Calculated properties

formula & space group & case & method & typical nearest-neighbor distance d(I–I) [angstrom] & typical dNN(I→W) [angstrom] & typical nearest-neighbor distance d(W–W) [angstrom] \\
\hline
cubic W & Im-3m & I randomly substituted for W, N_defects/N_sites = 6.0/100 & DFT (PBEsol) & 3.37 & 2.71 & 2.69 \\